Calculated properties

Compound & Space group & Method & Result \\
\hline
MoPt$_9$Zn$_2$ & P4/mmm, tetragonal & DFT (r2SCAN) & resistivity × MFP, worst axis 24.9 ×10⁻¹⁶ Ω m²; spin polarization of the current 5 % \\
Y2Al3Si2 & C2/m & DFT (r2SCAN) & ⟨ε$_2$^inter⟩ (800–2500 nm) 32 \\
Rh4AgZn5 & P4/mmm & DFT (r2SCAN) & minimum rhodium–zinc bond distance d$_{min}$ 2.54 Å; minimum silver–zinc bond distance d$_{min}$ 2.73 Å \\
Ti$_2$VB$_4$ & Immm, orthorhombic & DFT (r2SCAN) & calculated band gap E$_g$ 0.00 eV \\
LiGe$_3$SbTe$_5$ & R3m, rhombohedral & r2SCAN+rVV10 & minimum germanium–tellurium bond distance d$_{min}$ 2.85 Å; minimum lithium–tellurium bond distance d$_{min}$ 2.92 Å; minimum antimony–tellurium bond distance d$_{min}$ 3.03 Å \\
AgCuCl4 & C2/c & hybrid DFT (HSE06) & calculated lowest direct bandgap 1.60 eV \\
CaNiSi$_2$ & R$\bar{3}$m, rhombohedral & DFT (r2SCAN) & ħω_p 4.82 eV; √⟨v_F²⟩ 7.52 ×10⁵ m/s; interconnect figure of merit ρλ 16.4 ×10⁻¹⁶ Ω m²; minimum plasma energy ħω_p 3.75 eV; maximum plasma energy ħω_p 5.27 eV; product of resistivity and electron mean free path along the most favourable axis 14.1 ×10⁻¹⁶ Ω m² \\
Ti3ZnN & Cmcm & DFT (r2SCAN) & EFG V$_{zz}$ (Zn) 6.67 ×10²¹ V/m²; (V$_{xx}$ − V$_{yy}$)/V$_{zz}$ at the Zn site 0.56; unsigned quadrupole coupling constant (QCC) of Zn 19.7 MHz; highest-frequency Zn NQR line 5.59 MHz; EFG V$_{zz}$ (N) 0.34 ×10²¹ V/m²; (V$_{xx}$ − V$_{yy}$)/V$_{zz}$ at the N site 0.82 \\
Ba$_8$Pt$_3$Au & R$\bar{3}$m, rhombohedral & r2SCAN+rVV10 & Fermi-level DOS projected onto Ba 5d orbitals (per eV per Ba atom) 0.69; Fermi-level DOS projected onto Pt 5d orbitals (per eV per Pt atom) 0.042; Fermi-level DOS projected onto Au 5d orbitals (per eV per Au atom) 0.017 \\
Na$_2$WO$_2$F$_4$ & Pbcn, orthorhombic & DFT (r2SCAN) & minimum tungsten–oxygen bond distance d$_{min}$ 1.74 Å; minimum tungsten–fluorine bond distance d$_{min}$ 1.93 Å; minimum sodium–fluorine bond distance d$_{min}$ 2.21 Å \\
rutile MoO2 & P42/mnm & r2SCAN+U & normalized volume derivative of the magnetic moment, (V/M)(dM/dV) 0.55; bulk modulus 242 GPa \\
Sc$_3$TiC$_2$S$_2$ & P3m1, trigonal & DFT (r2SCAN) & minimum titanium–carbon bond distance d$_{min}$ 2.22 Å; minimum scandium–carbon bond distance d$_{min}$ 2.29 Å; minimum titanium–sulfur bond distance d$_{min}$ 2.54 Å; minimum scandium–sulfur bond distance d$_{min}$ 2.62 Å \\
inverse perovskite Ca$_3$SnN & - & DFT (r2SCAN) & Sn spin moment magnitude (with SOC) 0.09 Bohr magnetons; net spin magnetisation including spin-orbit coupling 0.22 μB per formula unit \\
Fe$_2$Pt$_3$Au & P4/mmm, tetragonal & DFT (r2SCAN) & Im ε$_{inter}$ at ħω = 0.5 eV 44; Im ε$_{inter}$ at ħω = 0.75 eV 28; Im ε$_{inter}$ at ħω = 1 eV 23; Im ε$_{inter}$ at ħω = 1.25 eV 26; Im ε$_{inter}$ at ħω = 1.5 eV 26; Im ε$_{inter}$ at ħω = 2 eV 26 \\
Tl3MnSc3S8 & R-3m & DFT (r2SCAN) & enthalpy of formation -1.39 eV per atom \\
Cu$_2$HfTeSe$_2$ & C2/m, monoclinic & r2SCAN + spin-orbit coupling & r2SCAN-calculated gap including spin-orbit effects 0.30 eV \\
BaSr$_2$CaPt & P4/mmm, tetragonal & DFT (r2SCAN) & Ba spin moment magnitude (with SOC) 0.20 Bohr magnetons; net spin magnetisation including spin-orbit coupling 0.77 μB per formula unit \\
Ti2Pd3Cu3 & R32 & DFT (r2SCAN) & rigidity modulus 39.5 GPa; elastic modulus 110 GPa; Poisson's ratio (μ) 0.39; ρ 9.01 g/cm³; bulk modulus 173 GPa; universal anisotropy index A^U 5.3 \\
Mg$_5$Al & P1, triclinic & DFT (r2SCAN) & bulk elastic modulus 44 GPa \\
Na2LaBiS4 & P2/m & r2SCAN+rVV10 & energy separation between the two highest valence bands 0.69 eV \\
Sc$_2$Mn$_4$Ni$_3$C$_3$ & C2/c, monoclinic & DFT (r2SCAN) & Fermi-level DOS projected onto Sc 3d orbitals (per eV per Sc atom) 0.27; Fermi-level DOS projected onto Mn 3d orbitals (per eV per Mn atom) 0.55; Fermi-level DOS projected onto Ni 3d orbitals (per eV per Ni atom) 0.51; Fermi-level DOS projected onto C 2p orbitals (per eV per C atom) 0.13 \\
CuAuSb$_2$ & Amm2, orthorhombic & DFT (r2SCAN) & EFG V$_{zz}$ (Cu) 1.05 ×10²¹ V/m²; (V$_{xx}$ − V$_{yy}$)/V$_{zz}$ at the Cu site 0.40; unsigned quadrupole coupling constant (QCC) of Cu 5.59 MHz; highest-frequency Cu NQR line 2.87 MHz \\
Tc6PdPt & P-6m2 & DFT (r2SCAN) & shortest Tc–Tc bond length 2.60 Å; minimum technetium–palladium bond distance d$_{min}$ 2.75 Å; minimum technetium–platinum bond distance d$_{min}$ 2.75 Å \\
La$_2$Pd$_2$Ga & P4/mbm, tetragonal & DFT (r2SCAN) & width of the photon-energy range with hyperbolic dispersion 0.00 eV; ⟨ε$_2$^inter⟩ (800–2500 nm) 38 \\